First-principles data

Task: estimate the HSE result for BaMo2(P2O7)2 (C2/c).
Answer: clamped-ion dielectric permittivity ε(∞) 2.96, real part of the refractive index 1.72, n_max − n_min 0.030, sub-bandgap reflectance 0.070 and electronic polarizability volume 26.3 Å³ per formula unit